Simulation summary

When stannic fluoride (I4/mmm) is calculated with B3LYP, the calculated widest gap near the Fermi level is 5.822 eV and the calculated gap between filled and empty levels is 5.822 eV. We ran DFT (PBE) on a film, in (110) orientation, of LiRuGa2 (thickness ~11 Å, In replacing the outermost Ga atoms) and found that its mean distance to the nearest neighbour is 2.596 Å, its height between the outermost atoms is 9.560 Å and its distance from a replaced site to the nearest atom of the rest of the film is 2.685 Å. We ran BLYP on the (1 1 0) half-Heusler ScPdSb surface (F-43m) (4.4 Å thick layer) and found that its ionization potential is 3.7 eV. When a two-dimensional structure of ZrSeTe (P3m1) (2 ML) is calculated with DFT-LDA, the density of states within about 0.2 eV of the Fermi level is 0.261 states/eV per atom. We ran DFT (PBEsol) on CaMnCoP2 (I-4m2) and found that its volume is 14 Å³ per atom. We ran PBE+D3(BJ) on a neutral sulfur antisite on the antimony site (next to 2 S and 4 Te) in ordered Sb2S1.5Te1.5 (P1) (40-atom simulation cell) and found that its calculated widest gap near the Fermi level is 0.370 eV and its calculated gap between filled and empty levels is 0.000 eV. We ran hybrid DFT (HSE06) on As substituting for P (site 1 of 2) in In3P2Sb (P3m1) (1 in 8) and found that its calculated gap between filled and empty levels is 0.160 eV. We ran hybrid DFT (HSE06) on the (110) surface of Na3Bi (Fm-3m) (8.1 Å film) (remark: doubtful) and found that its work function is 3.6 eV. When yttrium monoaluminate (R-3c) is calculated with hybrid DFT (HSE06), the calculated widest gap near the Fermi level is 6.764 eV and the calculated gap between filled and empty levels is 6.764 eV. When the (1 1 0) beta-elemental tin surface (I41/amd) (6.3 Å thick layer) is calculated with DFT (PBE), the mean distance to the nearest neighbour is 3.014 Å, the distance between the film's outermost nuclei is 4.033 Å and the shortest distance between two atoms is 3.014 Å. We ran DFT (PBEsol) on a neutral carbon antisite on the nitrogen site in Hf2CN (R-3m) (28-site supercell, all Δμ = 0 relative to the elemental phases) and found that its defect formation energy is 1.9 eV. We ran DFT (PBEsol) on Ti2GeO6 (C222) and found that its lattice constant a is 5.659 Å, its lattice constant b is 9.687 Å, its lattice constant c is 6.173 Å, its density is 2.594 g/cm³, its mean distance to the nearest neighbour is 1.770 Å and its mean distance from Ge to its 4 nearest neighbours is 1.743 Å. When the (100) surface of LaPd2Sb2 (P4/nmm) (7.0 Å film) is calculated with PET-OMAD-S (machine-learned potential), the surface energy is 0.8 J/m². We ran DFT (PBE) on the (11-20) Nb2CO surface (P-6m2) (7.5 Å thick layer) and found that its surface energy is 2.5 J/m². When a neutral Te vacancy (site 3 of 3) in WMoSTe3 (P3m1) (24-atom cell, from the pure elements) is calculated with rVV10, the defect formation energy is 2.4 eV. When Bi substituting for Ca in CaPbS2 (R-3m) (1 in 7) is calculated with DFT (PBEsol), the substitution energy is 4.5 eV. When the (1 1 0) ordered Sn0.5Si0.5O2 surface (C2221) (15.4 Å thick layer) is calculated with hybrid DFT (HSE06), the calculated band gap is 4.4 eV. When Ti3W3Al2C4 (P-3m1) is calculated with DFT (PBEsol), the density of states within about 0.4 eV of the Fermi level is 0.421 states/eV per atom. When RuRhAl2 (P4/mmm) is calculated with DFT (PBEsol), the lattice constant a is 2.971 Å, the lattice constant c is 5.951 Å, the density is 8.154 g/cm³, the mean distance to the nearest neighbour is 2.565 Å and the shortest distance between two atoms is 2.556 Å. When TiIrSi2 (Pmc21) is calculated with DFT (r2SCAN), the density of states within about 0.2 eV of the Fermi level is 0.570 states/eV per atom. We ran DFT (PBE) on the (10-10) surface of MgAl (R-3m) (6.2 Å film) and found that its mean distance to the nearest neighbour is 2.864 Å, its distance between the film's outermost nuclei is 5.310 Å and its shortest distance between two atoms is 2.808 Å. When Sb substituting for Se (next to 1 Cd, 2 Hg and 1 Zn) in Cd2ZnHgSSe3 (Pm) (1 in 12) is calculated with DFT (PBEsol), the lattice constant a is 6.886 Å, the lattice constant b is 4.114 Å, the lattice constant c is 7.382 Å, the mean distance from the doped site to its 4 nearest neighbours is 2.686 Å and the change in volume per atom is 0.794 %. We ran MACE-MPA-0 (machine-learned potential) on a neutral sulfur vacancy (site 1 of 5) in Cd6S5Se (P3m1) (36-site supercell, all Δμ = 0 relative to the elemental phases) and found that its defect formation energy is 2.8 eV. When the (1 1 0) chalcopyrite silver indium ditelluride surface (7.0 Å thick layer) is calculated with HSE06@PBE, the calculated smallest direct gap is 1.949 eV. Measurements on bulk AgInTe2 (I-42d) find a smallest direct gap of 1.12 eV (300 K, absorption).